DFT results

## gaseous SiH3Br⁺, doublet, cation of: bromosilane
ωB97X-D3(BJ) results
largest H–Si–H bond angle: 119 °